Calculated properties

Crystal & Case & Functional & Remark & Initial-state Zn 1s binding-energy shift (relative to its element's mean in the defect-free film) [eV] & Initial-state Zn 1s binding-energy shift (relative to the same atom without the defect) [eV] \\
\hline
amorphous In-Zn oxide (In:Zn = 1:2) & Zn atom (bonded to 4 O; 3.20 Å from the defect) at an O vacancy holding one H (charge -1; as H on metal; the missing O was bonded to 4 Zn; nearest metals Zn at 1.7 Å, Zn at 1.8 Å, Zn at 2.3 Å, Zn at 3.2 Å and Zn at 3.4 Å) & r2SCAN & not checked against measurements; a learned potential made the glass; it may ionize in a larger cell; metals trap two of the electrons, and in HSE06 such forms are almost never as stable as charge +1; includes a lasting rearrangement of the glass; without the cell's charged background, about 0.2 eV higher per unit of positive charge; with the core hole its sign may differ & 0.05 & -0.11 \\
amorphous GaZnO_x (Ga/Zn = 1/1) & Zn atom (bonded to 4 O and 1 H; to 4 O without the defect; 1.46 Å from the defect) at an O vacancy holding one H (charge -1; as H on metal; the missing O was bonded to 1 Ga and 2 Zn; nearest metals Zn at 1.5 Å, Zn at 2.1 Å, Ga at 2.7 Å, Ga at 2.9 Å and Ga at 3.4 Å) & r2SCAN & not checked against measurements; a learned potential made the glass; metals trap two of the electrons; without the cell's charged background, about 0.2 eV higher per unit of positive charge; with the core hole its sign may differ & 0.39 & 0.33 \\
a-In–Ga–Zn–O with cation ratio In:Ga:Zn = 1:1:2 & Zn atom (bonded to 4 O; 2.85 Å from the defect) at an O vacancy with one H 2.2 Å away (charge -1; as H on metal; the missing O was bonded to 2 Ga and 1 Zn; the metals nearest to the vacant site are Ga at 1.6 Å, Zn at 1.7 Å, Ga at 2.7 Å, Zn at 3.1 Å and Zn at 3.2 Å) & r2SCAN & not checked against measurements; a learned potential made the glass; metals trap two of the electrons, and in HSE06 such forms are almost never as stable as charge +1; includes a lasting rearrangement of the glass; without the cell's charged background, about 0.2 eV higher per unit of positive charge; with the core hole its sign may differ & -0.02 & 0.14 \\
a-In–Ga–Zn–O with cation ratio In:Ga:Zn = 2:1:3 & Zn atom (bonded to 4 O; 3.90 Å from the defect) at two interstitial H from a split H2 (charge 0; as one H on metal and a hydroxyl; the metals nearest to either H are Zn at 1.7 Å, Zn at 1.8 Å, Zn at 2.2 Å, In at 2.6 Å and In at 2.8 Å) & r2SCAN & not checked against measurements; a learned potential made the glass; with the core hole its sign may differ & 0.18 & 0.04 \\
a-In–Ga–Zn–O with cation ratio In:Ga:Zn = 1:3:2 & Zn atom (bonded to 4 O; 2.36 Å from the defect) at interstitial H (charge +1; as a hydroxyl; nearest metals Ga at 2.3 Å, Zn at 2.4 Å, Zn at 2.4 Å, Ga at 2.7 Å and Zn at 2.7 Å) & r2SCAN & not checked against measurements; a learned potential made the glass; without the cell's charged background, about 0.2 eV higher per unit of positive charge; with the core hole its sign may differ & 0.09 & 0.21 \\
amorphous In-Ga-Zn oxide (In:Ga:Zn = 5:1:6) & Zn atom (bonded to 4 O; 3.59 Å from the defect) at an O vacancy (charge 0; the missing O was bonded to 2 In and 2 Zn; nearest metals In at 1.7 Å, Zn at 1.7 Å, In at 2.4 Å, Zn at 2.7 Å and Zn at 3.1 Å) & r2SCAN & not checked against measurements; a learned potential made the glass; with the core hole its sign may differ & -0.35 & 0.13 \\
a-In–Ga–Zn–O with cation ratio In:Ga:Zn = 1:2:1 & Zn atom (neighbours O at 1.97, 1.97, 2.03 and 2.07 Å; nearest metal Ga at 2.78 Å; 2.9 Å from the defect) at interstitial H (charge +1; as a hydroxyl; nearest metals Ga at 2.5 Å, Ga at 2.5 Å, Zn at 2.9 Å, In at 3.0 Å and In at 3.9 Å) & r2SCAN & not checked against measurements; a learned potential made the glass; without the cell's charged background, about 0.2 eV higher per unit of positive charge; with the core hole its sign may differ & 0.54 & 0.45 \\
amorphous InZnO_x (In/Zn = 1/3) & Zn atom (bonded to 3 O; to 4 O without the defect; 4.00 Å from the defect) at an O vacancy holding one H (charge +1; as H on metal; the missing O was bonded to 1 In and 3 Zn; nearest metals In at 1.8 Å, Zn at 2.1 Å, Zn at 2.2 Å, Zn at 2.2 Å and In at 3.3 Å) & r2SCAN & not checked against measurements; a learned potential made the glass; without the cell's charged background, about 0.2 eV higher per unit of positive charge; with the core hole its sign may differ & 0.75 & 0.01 \\
amorphous GaZnO_x (Ga/Zn = 1/5) & Zn atom (bonded to 4 O; 3.59 Å from the defect) at interstitial H (charge -1; as H on metal; nearest metals Zn at 1.6 Å, Ga at 1.7 Å, Ga at 3.1 Å, Zn at 3.2 Å and Zn at 3.4 Å) & r2SCAN & not checked against measurements; a learned potential made the glass; usually not the lowest form at this charge; without the cell's charged background, about 0.2 eV higher per unit of positive charge; with the core hole its sign may differ & -0.29 & 0.01 \\
a-In–Ga–Zn–O with cation ratio In:Ga:Zn = 1:4:1 & Zn atom (bonded to 4 O; 3.61 Å from the defect) at interstitial H (charge +1; as a hydroxyl; nearest metals Ga at 2.3 Å, In at 2.8 Å, Ga at 3.0 Å, Zn at 3.1 Å and Ga at 3.2 Å) & r2SCAN & not checked against measurements; a learned potential made the glass; includes a lasting rearrangement of the glass; without the cell's charged background, about 0.2 eV higher per unit of positive charge; with the core hole its sign may differ & -0.29 & -0.01 \\
a-In–Ga–Zn–O with cation ratio In:Ga:Zn = 5:1:3 & Zn atom (bonded to 4 O; 3.14 Å from the defect) at an O vacancy holding two H (charge 0; as two H on metals; the missing O was bonded to 2 In, 1 Ga and 1 Zn; nearest metals Zn at 2.1 Å, Ga at 2.1 Å, In at 2.2 Å, In at 2.3 Å and In at 3.4 Å) & r2SCAN & not checked against measurements; a learned potential made the glass; with the core hole its sign may differ & 0.24 & 0.06 \\
amorphous GaZnO_x (Ga/Zn = 1/2) & Zn atom (bonded to 4 O; 3.41 Å from the defect) at interstitial H (charge +1; as a hydroxyl; nearest metals Ga at 2.5 Å, Zn at 2.5 Å, Zn at 2.8 Å, Ga at 3.0 Å and Zn at 3.3 Å) & r2SCAN & not checked against measurements; a learned potential made the glass; includes a lasting rearrangement of the glass; without the cell's charged background, about 0.2 eV higher per unit of positive charge; with the core hole its sign may differ & 0.24 & 0.14 \\